Simulation summary

DFT-PBEsol gives tetragonal InGaAlP3 [I4mm] (with the lattice vectors of InGaAlAs3) a density of states within about 0.2 eV of the Fermi level of 0.343 states/eV per atom.
DFT (LDA) predicts that Hf3Rh2CoAl3 [P-62m] has a density of states within about 0.2 eV of the Fermi level of 0.685 states/eV per atom.